{"compound": "Cu3TaTe4(100) covered by TaN(10-10) (P-6m2)", "method": "r2SCAN+rVV10", "closest atomic contact across the interface [angstrom]": 1.89, "dipole-induced potential shift at the interface [eV]": 0.87}